Compound  System  Functional  Remark  Thermochemical onset at 0 K [eV]
gas-phase dissociative electron attachment e⁻ + SiEt(OMe)2 → SiEt(OMe)⁻ + OCH3  -  CCSD(T)//ωB97X-D3(BJ)  not checked against measurements  3.18
the gas-phase dissociative electron attachment e⁻ + CH3CF=CH2 → CH2CFCH2⁻ + H  parent molecule: 2-fluoropropene  CCSD(T)//ωB97X-D3(BJ)  not checked against measurements  2.95
the gas-phase dissociative ionization e⁻ + IrF3(NH2) → IrF2(NH2)⁺ + F + 2 e⁻  -  ωB97M-V//ωB97X-D3(BJ)  not checked against measurements  12.61
gas-phase reaction e + ReF3 → ReF2 + F⁺ + 2e  -  CCSD(T)//ωB97X-D3(BJ)  not checked against measurements  21.82
gas-phase reaction e + ZrCl4(NH3) → ZrCl3(NH3) + Cl⁺ + 2e  -  PBE0-D3(BJ)//ωB97X-D3(BJ)  not checked against measurements  17.70
gas-phase dissociative ionization e⁻ + W(tBu)F5 → WF5⁺ + tBu + 2 e⁻  -  B2GP-PLYP-D3(BJ)//ωB97X-D3(BJ)  not checked against measurements  10.87
gas-phase DEA reaction InOBr + e⁻ → InO⁻ + Br  -  r²SCAN-D4//ωB97X-D3(BJ)  not checked against measurements  0.64
dissociative electron attachment to gas-phase GaClBr2 yielding Cl⁻ and GaBr2  -  PBE0-D3(BJ)//ωB97X-D3(BJ)  not checked against measurements  0.46